Calculated properties

1. metathesis reaction VCl4 + SiH2Cl2 → VHCl3 + SiHCl3 in the gas phase: ωB97X-D3(BJ) r(V–H) for the bond formed in the first product 1.58 angstrom, Mayer bond order (MBO) of the newly formed V–H bond in the first product 0.96, charge on V in the first product from Hirshfeld population analysis 0.35 e, d(Si–Cl) of the new bond in the second product 2.03 angstrom, MBO of the newly formed Si–Cl bond in product 2 1.22, partial atomic charge of silicon in the second product (Hirshfeld method) 0.35 e